Computed values

r2SCAN meta-GGA predicts that monoclinic BaSi<sub>4</sub>O<sub>9</sub> (C2, no. 5) has a Debye temperature (elastic) of 504.7 K. r2SCAN meta-GGA gives tetragonal TiCoAl<sub>2</sub> (P4/mmm, no. 123) a Debye temperature (elastic) of 616.0 K. r2SCAN meta-GGA gives monoclinic Hf<sub>2</sub>TiO (Cc, no. 9) a Debye temperature (elastic) of 337.1 K. MACE-MPA-0 (machine-learned potential) predicts that orthorhombic Ir<sub>2</sub>PtMn (Pmmm, no. 47) has a Debye temperature (elastic) of 342.8 K. DFT (PBEsol) gives Ba2LaNbO6 (C2/m) a Debye temperature (elastic) of 347.4 K. r2SCAN meta-GGA gives Cs4MgCdGe2 (C2/m) (on the lattice of Cs4MgCdPb2) a Debye temperature (elastic) of 80.40 K. MACE-MPA-0 (machine-learned potential) predicts that rhombohedral CsNa<sub>2</sub>As (R-3m, no. 166) has a Debye temperature (elastic) of 175.0 K. vdW-DF-cx gives rhombohedral TlAlF<sub>6</sub> (R-3, no. 148) a Debye temperature (elastic) of 320.5 K. DFT (PBEsol) predicts that TaRh2Co (Ama2) has a Debye temperature (elastic) of 445.9 K. r2SCAN meta-GGA predicts that trigonal SrMnSO<sub>6</sub> (P312, no. 149) has a Debye temperature (elastic) of 573.4 K. SOGGA gives monoclinic ordered Cs<sub>2</sub>Mg<sub>0.5</sub>Cd<sub>0.5</sub>Sn (C2/m, no. 12) a Debye temperature (elastic) of 107.9 K. DFT (PBEsol) predicts that orthorhombic BeMg<sub>2</sub>SSe<sub>2</sub> (Imm2, no. 44) has a Debye temperature (elastic) of 309.1 K. HSE06 hybrid DFT gives HfPbO4 (Cmmm) a Debye temperature (elastic) of 419.6 K. DFT (PBEsol) predicts that orthorhombic Ta<sub>3</sub>W<sub>3</sub>Mo<sub>2</sub> (Immm, no. 71) has a Debye temperature (elastic) of 348.9 K. DFT (PBEsol) gives triclinic ScAu<sub>3</sub>O<sub>6</sub> (P-1, no. 2) a Debye temperature (elastic) of 292.1 K. r2SCAN meta-GGA predicts that Hf2GaC (R3m) has a Debye temperature (elastic) of 397.6 K. r2SCAN meta-GGA gives rhombohedral Al<sub>6</sub>N<sub>5</sub>Sb (R3, no. 146) a Debye temperature (elastic) of 648.3 K. GFN1-xTB (tight binding) predicts that orthorhombic PbTe (Cmcm, no. 63) has a Debye temperature (elastic) of 223.1 K. In the lab, PbTe (Fm-3m) shows a Debye temperature of 130 K (calorimetric). SG4 predicts that tetragonal Mg<sub>2</sub>SnTe<sub>4</sub> (I-42m, no. 121) has a Debye temperature (elastic) of 139.6 K. DFT (PBEsol) predicts that monoclinic La<sub>3</sub>Al<sub>15</sub>Hf<sub>5</sub>O<sub>37</sub> (Cc, no. 9) (remark: doubtful: the cell isn't fully relaxed) has a Debye temperature (elastic) of 513.7 K. DFT (PBEsol) predicts that BaLuTe2Br (P4/mmm) has a Debye temperature (elastic) of 186.0 K. r2SCAN meta-GGA gives orthorhombic Hf<sub>2</sub>ZrTi<sub>3</sub>Sn<sub>3</sub> (Amm2, no. 38) a Debye temperature (elastic) of 314.4 K. r2SCAN meta-GGA predicts that trigonal RaMgSbH (P3m1, no. 156) has a Debye temperature (elastic) of 226.7 K. MACE-MPA-0 (machine-learned potential) gives Li2NiBr5 (Cm) a Debye temperature (elastic) of 144.3 K. MACE-MPA-0 (machine-learned potential) gives monoclinic Al<sub>3</sub>SiCP<sub>2</sub>N (Pm, no. 6) a Debye temperature (elastic) of 611.7 K. HSE06 hybrid DFT predicts that orthorhombic ordered La<sub>2</sub>GeS<sub>0.5</sub>Se<sub>0.5</sub> (Cmmm, no. 65) has a Debye temperature (elastic) of 281.7 K. r2SCAN meta-GGA predicts that B27-TiB has a Debye temperature (elastic) of 986.9 K. Experiment gives it a Debye temperature of 662 K (calorimetric, traces of TiB2, low-temperature specific heat). DFT (PBEsol) gives rhombohedral MgLa<sub>2</sub>SiO<sub>6</sub> (R-3, no. 148) (remark: doubtful: two programs disagree under PBEsol) a Debye temperature (elastic) of 495.4 K. HSE06 hybrid DFT predicts that orthorhombic Sc<sub>4</sub>SnSe<sub>3</sub> (Cmmm, no. 65) (at the lattice parameters of Sc<sub>4</sub>GeSe<sub>3</sub>) has a Debye temperature (elastic) of 387.2 K. r2SCAN meta-GGA predicts that hexagonal BaHOI (P6<sub>3</sub>mc, no. 186) has a Debye temperature (elastic) of 160.6 K. r2SCAN meta-GGA predicts that rhombohedral ordered In<sub>0.25</sub>Al<sub>0.75</sub>N (R3m, no. 160) has a Debye temperature (elastic) of 692.2 K. DFT (PBEsol) gives WRh2 (I4/mmm) a Debye temperature (elastic) of 425.0 K.